{"formula": "N_O in amorphous In-Ga-Zn-O (In:Ga:Zn = 1:1:4)", "case": "O site, original bond lengths 1.84 Å (Ga), 1.99 Å (Zn), 2.18 Å (In), 2.25 Å (Zn)", "xc": "r2SCAN", "remark": "a learned potential made the glass; not checked against measurements, and a related check on crystals missed; a single hole may be bound too weakly; one site in one model", "(+1/0) CTL below the CBM [eV]": 1.09, "(0/−1) CTL below the CBM [eV]": 0.63, "(+1/0) CTL above the VBM [eV]": 0.07, "(0/−1) CTL above the VBM [eV]": 0.53}
{"formula": "amorphous indium gallium zinc oxide (In:Ga:Zn = 2:1:1 in atomic ratio) with interstitial hydrogen", "case": "averaged across sites", "xc": "HISS", "remark": "a learned potential made the glass; not checked against measurements", "depth of the (+1/-1) level below the conduction band edge with only the hydride included in charge state -1 [eV]": -0.68}